## monoclinic ordered ZnPbAs₁.₅P₀.₅ (space group C2, monoclinic)
vdW-DF-cx results
mean atomic volume: 26.7 Å^3/atom

## trigonal WTa₂S₄Se₂ (space group P3m1, trigonal)
HSE06+D3(BJ) results
calculated band gap: 0.00 eV